{"compound": "Sn4Pd2Ni", "space_group": "C2/m, no. 12", "method": "r2SCAN", "Ni 3d PDOS at EF (states/eV/Ni atom)": 0.45, "Pd 4d PDOS at EF (states/eV/Pd atom)": 0.18, "Sn 5s PDOS at EF (states/eV/Sn atom)": 0.076, "Sn 5p PDOS at EF (states/eV/Sn atom)": 0.39}
{"compound": "YGdO2S", "space_group": "P3m1, no. 156", "method": "r2SCAN", "average partial charge on gadolinium by Bader partitioning [e]": 2.07, "average partial charge on yttrium by Bader partitioning [e]": 2.17, "average partial charge on oxygen by Bader partitioning [e]": -1.41, "average partial charge on sulfur by Bader partitioning [e]": -1.41}
{"compound": "CuNi3Zr4", "space_group": "Pmm2, no. 25", "method": "r2SCAN", "ΔEf [eV/atom]": -0.37}
{"compound": "C12H18BrNO3", "space_group": "P2_1, no. 4", "method": "r2SCAN+rVV10", "electric field gradient Vzz at N [×10²¹ V/m²]": -7.89, "EFG asymmetry parameter η at the N site": 0.08, "N quadrupolar coupling constant CQ (absolute value) [MHz]": 3.90, "max. NQR freq. (N) [MHz]": 3.00, "electric field gradient Vzz at Br [×10²¹ V/m²]": 66.9, "EFG asymmetry parameter η at the Br site": 0.02}
{"compound": "Cu2BaBS4", "space_group": "I-42m, no. 121", "method": "r2SCAN", "net spin moment [μ_B/atom]": 0.07}
{"compound": "SrCu2Ga2", "space_group": "I4/mmm", "method": "r2SCAN", "electric field gradient Vzz at Sr [×10²¹ V/m²]": 2.68, "EFG asymmetry parameter η at the Sr site": 0.00, "Sr quadrupolar coupling constant CQ (absolute value) [MHz]": 19.8, "max. NQR freq. (Sr) [MHz]": 3.29, "electric field gradient Vzz at Cu [×10²¹ V/m²]": -1.12, "EFG asymmetry parameter η at the Cu site": 0.00}
{"compound": "Ga3Sc2", "space_group": "Fdd2, no. 43", "method": "r2SCAN", "optical reflectivity R at 450 nm [%]": 46, "optical reflectivity R at 550 nm [%]": 53, "optical reflectivity R at 633 nm [%]": 57, "optical reflectivity R at 650 nm [%]": 58}
{"compound": "Ti3Rh2Pd", "space_group": "P4/mmm", "method": "r2SCAN", "V/N [A^3/atom]": 15.1}
{"compound": "VNiAsO6", "space_group": "P-31c, no. 163", "method": "r2SCAN+U", "elastic constant C11 [GPa]": 353, "elastic constant C12 [GPa]": 171, "elastic constant C13 [GPa]": 81.5, "elastic constant C33 [GPa]": 211, "elastic constant C44 [GPa]": 64.7, "elastic constant C15 [GPa]": 4.6}
{"compound": "In4Zn3MgBa2", "space_group": "P-4m2, no. 115", "method": "r2SCAN", "V/N [A^3/atom]": 26.4}
{"compound": "Sn4Rh6La", "space_group": "P-6m2, no. 187", "method": "r2SCAN", "⟨V_Bader⟩(La) [Å³]": 21.6, "⟨V_Bader⟩(Rh) [Å³]": 18.8, "⟨V_Bader⟩(Sn) [Å³]": 17.1}
{"compound": "Mg2IrAu", "space_group": "Fm-3m", "method": "r2SCAN", "⟨V_Bader⟩(Mg) [Å³]": 5.1, "⟨V_Bader⟩(Ir) [Å³]": 27.6, "⟨V_Bader⟩(Au) [Å³]": 25.4}